DFT results

r2SCAN+rVV10 predicts that GaIF in P-1 has a shortest Ga–F distance of 1.95 angstrom and a shortest Ga–I distance of 2.47 angstrom.
HSE gives Na2Sc2NpSe6 in C2/m, monoclinic a calculated band gap of 2.27 eV.
HSE gives LiRa2ReO6 in Fm-3m, cubic a calculated minimum direct band gap of 3.34 eV, a calculated E_gap with SO coupling of 3.30 eV and a calculated min. direct gap (incl. SOC) of 3.32 eV.
r²SCAN predicts that Ba2SrRe2N6 in C2/m, monoclinic has an effective mass of electrons along the crystallographic c axis of 0.73 m₀, an effective mass of electrons along the crystallographic b axis of 1.3 m₀ and an electron effective mass perpendicular to the bc plane of 15 m₀.
r²SCAN predicts that cubic BaSnO3 has a mean atoms-in-molecules (AIM) basin volume for Ba of 21.6 Å3, a mean atoms-in-molecules (AIM) basin volume for Sn of 9.5 Å3 and a mean atoms-in-molecules (AIM) basin volume for O of 13.1 Å3.
r²SCAN gives MgFeCoP2 in I-4m2, tetragonal a V_zz at the Co nucleus of -3.84 ×10²¹ V/m², a cobalt electric field gradient (EFG) asymmetry parameter of 0.00, a size of the Co NMR quadrupolar coupling C_Q of 39.0 MHz, a highest ν_NQR(Co) of 8.35 MHz, a V_zz at the P nucleus of 2.39 ×10²¹ V/m² and a phosphorus electric field gradient (EFG) asymmetry parameter of 0.60.
r2SCAN+rVV10 shifted to the HSE06 gap gives Cs3TlCe2Te6 in C2/m a refractive index along the b axis at 589 nm of 2.56, a refractive index along the a axis at 589 nm of 2.60 and a refractive index along c* at a wavelength of 589 nm of 2.75.
r²SCAN gives Hf5Fe4Pd in P4/mmm, tetragonal a ΔE_f of -0.24 eV per atom.
r2SCAN shifted to the HSE06 gap with spin–orbit coupling predicts that CsBiGeTe3 in P2_1/m, monoclinic has a calculated energy difference ΔE (absorption onset minus band gap) of 0.24 eV, a photon energy hν at the 10 per micron onset of direct absorption of 1.30 eV, an α_dir(589 nm) of 30 per μm and a η_max of an ideal 0.5 μm thick solar cell (direct transitions only) of 23.0 %.
r²SCAN gives TaMnAl in R-3m, rhombohedral a Ta 5d PDOS at E_F (states/eV/Ta atom) of 0.72, a Mn 3d PDOS at E_F (states/eV/Mn atom) of 0.65 and an Al 3p PDOS at E_F (states/eV/Al atom) of 0.11.
r²SCAN predicts that AgAu2 in I4/mmm, tetragonal has a shear modulus G of 25.4 GPa, an elastic modulus (E) of 71.7 GPa, a Poisson's coefficient ν of 0.41, a ρ of 15.9 g/cm3, a modulus of hydrostatic compression of 137 GPa and a universal anisotropy of 0.90.
r²SCAN predicts that Rh2FeAl in P4/mmm has a rhodium 4d occupation number per atom of 8.5, an occupied Rh 4d band center relative to the Fermi level of -3.25 eV, an iron 3d occupation number per atom of 6.4, an occupied Fe 3d band center relative to the Fermi level of -4.08 eV, an aluminum 3p occupation number per atom of 2.2 and an occupied Al 3p band center relative to the Fermi level of -4.35 eV.
r2SCAN with spin–orbit coupling predicts that Sc2Se3 in P2_1/m, monoclinic has a valence-band split-off energy of 0.41 eV, a valence-band spin splitting of 0.00 meV, a spin-splitting parameter α of the valence band of 0.00 eV Å, a conduction-band spin splitting Δ_c of 0.00 meV and a linear spin-splitting coefficient of the conduction band of 0.00 eV Å.
r²SCAN predicts that Nb2MoSb in Ama2, orthorhombic has a C11 of 352 GPa, a C12 of 118 GPa, a C13 of 117 GPa, a C22 of 332 GPa, a C23 of 155 GPa and a C33 of 336 GPa.
r2SCAN+rVV10 predicts that La2MnSb4 in P-4m2, tetragonal has a La atomic magnetic moment μ(La) of 0.07 μB and a Mn atomic magnetic moment μ(Mn) of 4.07 μB.
r²SCAN predicts that LiMgPdSn-type MnFeCoSi has a silicon 3p occupation number per atom of 3.2 and an occupied Si 3p band center relative to the Fermi level of -4.75 eV.
r²SCAN gives Ca8Mg2Ir in C2/m, monoclinic a ΔE_f of -0.10 eV per atom.
r2SCAN+rVV10 gives CsAg2BiCl6 in R3 a m*_DOS (electrons) of 1.4 m₀, a N_C (300 K) of 4.1e+19 per cm³, a gap to the next-higher conduction band of 0.43 eV, a hole effective mass m_h* of 1.6 m₀, a valence-band density-of-states effective mass of 5.9 m₀ and an effective valence band density of states (300 K) of 3.6e+20 per cm³.
r²SCAN predicts that MgCoP in Pnma, orthorhombic has a C44 of 94.0 GPa, a C55 of 82.3 GPa and a C66 of 64.0 GPa.
r²SCAN predicts that YAuAl in P-62m, hexagonal has an yttrium 4d occupation number per atom of 2.1, an occupied Y 4d band center relative to the Fermi level of -2.49 eV, a gold 5d occupation number per atom of 9.5, an occupied Au 5d band center relative to the Fermi level of -5.43 eV, an aluminum 3p occupation number per atom of 2.5 and an occupied Al 3p band center relative to the Fermi level of -2.77 eV.
r²SCAN gives La2MgZnSe5 in Cmc2_1, orthorhombic a ΔE_f of -1.80 eV per atom.
r²SCAN predicts that ordered GaAs0.75P0.25 in P-43m, cubic has a size of the As NMR quadrupolar coupling C_Q of 8.99 MHz, a highest ν_NQR(As) of 4.50 MHz and a V_zz at the P nucleus of 0.00 ×10²¹ V/m².
r²SCAN gives Ti6CuSn2 in P-62m, hexagonal a volume scaling exponent of the magnetic moment of 4.05 and a modulus of hydrostatic compression of 111 GPa.
r2SCAN+rVV10 predicts that SrSn2S3 in P2_1/c, monoclinic has a m*_DOS (electrons) of 0.82 m₀, a N_C (300 K) of 1.9e+19 per cm³, a gap to the next-higher conduction band of 0.00 eV, a hole effective mass m_h* of 0.31 m₀, a valence-band density-of-states effective mass of 0.29 m₀ and an effective valence band density of states (300 K) of 4e+18 per cm³.